## orthorhombic CaV3O7 (Pnma)
r2SCAN+U results
ΔE_f: -2.7 eV per atom

## monoclinic Na4P2S6 (C2/m)
DFT (r2SCAN) results
ΔE_f: -1.0 eV per atom

## trigonal LiAlSi3 (P3m1)
DFT (r2SCAN) results
ΔE_f: 0.1 eV per atom

## monoclinic CuAsTe (P2_1/m)
rev-vdW-DF2 results
ΔE_f: 0.0 eV per atom

## orthorhombic KAuS (Cmcm)
r2SCAN+rVV10 results
ΔE_f: -0.8 eV per atom

## tetragonal ZrSnPo (P4/nmm)
DFT (r2SCAN) results
ΔE_f: -0.6 eV per atom

## trigonal Ca3Sb2 (P-3m1)
DFT (r2SCAN) results
ΔE_f: -1.2 eV per atom
experiment: formation enthalpy = -728 kJ/mol (La2O3 type (D5_2), 298 K)

## rhombohedral RbK4Bi2 (R-3m)
r2SCAN+rVV10 results
ΔE_f: -0.5 eV per atom

## galenobismutite (PbBi2S4)
r2SCAN+rVV10 results
ΔE_f: -0.5 eV per atom

## orthorhombic La2AlSiH3 (Amm2)
DFT (r2SCAN) results
ΔE_f: -0.7 eV per atom

## cubic RaIrSb (P2_13)
DFT-PBEsol results
ΔE_f: -0.5 eV per atom

## hexagonal KNaCa2(BO3)2 (P-6)
DFT (r2SCAN) results
ΔE_f: -2.7 eV per atom

## orthorhombic ArCl2 (Ibam)
r2SCAN+D3 results
ΔE_f: -0.1 eV per atom

## cubic PtIn2I6 (Fm-3m)
r2SCAN+rVV10 results
ΔE_f: -0.3 eV per atom

## YAuGa (Pnma)
DFT-PBE results
ΔE_f: -0.8 eV per atom

## Pd5InSb (P4/mmm)
DFT (r2SCAN) results
ΔE_f: -0.5 eV per atom

## MnZr6I12 (R-3)
r2SCAN+rVV10 results
ΔE_f: -1.0 eV per atom

## orthorhombic MoNi2B (Pnma)
DFT (r2SCAN) results
ΔE_f: -0.2 eV per atom

## tetragonal K2PtBr6 (I4/m)
DFT (r2SCAN) results
ΔE_f: -1.2 eV per atom
experiment: K2PtBr6 (Fm-3m): formation enthalpy = -1040 kJ/mol (single crystal, 298 K)

## tetragonal Mo5SiP2 (I4/mcm)
DFT (r2SCAN) results
ΔE_f: -0.4 eV per atom

## trigonal NaCoP2S6 (P312)
r2SCAN+rVV10 results
ΔE_f: -0.5 eV per atom

## orthorhombic LiBiSeBr2 (Cmcm)
r2SCAN+D4 results
ΔE_f: -1.0 eV per atom

## delafossite LaCuO2
DFT (r2SCAN) results
ΔE_f: -2.5 eV per atom

## monoclinic PaSe (C2/m)
DFT (r2SCAN) results
ΔE_f: -1.4 eV per atom